When a (101)-oriented surface of IrCoGe₄ [P4/mmm] (10.0 Å thick layer) is calculated with HSE, the E_vac − EF is 4.9 eV.
We ran GGA-PBEsol on CaP₃ (calcium triphosphide) [C2/m] and found that its average volume per atom is 19 Å^3/atom.
We ran AM05 on mercury at the boron position (site 1 of 5) in MgB₇ (magnesium heptaboride) [Imma] (site fraction 1/28) (remark: doubtful: it includes the strain energy of another functional's geometry) and found that its ΔE_sub is 6.0 eV.
When a (112̄0)-oriented surface of ordered Rb₀.₅K₂.₅As [P3m1] (8.7 Å thick layer) is calculated with HSEsol, the conduction band minimum below the vacuum level is 2.1 eV.
When a neutral C vacancy (next to 1 Nb, 4 Ta and 1 Ti) in TiTa2NbC4 [P4/mmm] (32-atom cell, from the pure elements) is calculated with HSE (remark: doubtful: it includes the strain energy of another functional's geometry), the ΔEf is 0.8 eV.
When Zr₂Al₂Si₂C₅ [R3̄m] is calculated with HSE, the density of states N(E) averaged over approximately EF ± 0.4 eV is 0.101 states/eV per atom, the G_Hill is 147.4 GPa, the E_Hill is 356.6 GPa, the C11 is 427.4 GPa, the C12 is 145.6 GPa and the C13 is 100.5 GPa.
We ran HSE on a (112̄0)-oriented surface of hexagonal cesium trichlorovanadate(II) [P6₃/mmc] (14.4 Å thick layer) (remark: not the ground state) and found that its ionisation energy is 4.7 eV.
We ran GGA-PBEsol on NiCuAl₂ [Fm3̄m] (remark: without LO-TO splitting) and found that its top zone-centre optical mode is 318 1/cm.
When MnFeZnAl [Pmmm] is calculated with HSE, the polycrystalline longitudinal elastic wave velocity vl is 5.486 km s⁻¹, the S-wave velocity of the polycrystalline material is 3.196 km s⁻¹ and the ΘD (elastic) is 434.4 K.
When a (110)-oriented surface of CaCoTeO₅ [C2/c] (10.1 Å thick layer) is calculated with r²SCAN, the conduction band minimum below the vacuum level is 3.7 eV.
When Mg₂Ga₂S₅ [P3̄m1] is calculated with LDA, the electron band mass is 0.20 m_e.
We ran PET-OMat-S+D3(BJ) (machine-learned potential) on CsRb₃Ni₂Bi₄ [Amm2] and found that its average volume per atom is 35 Å^3/atom.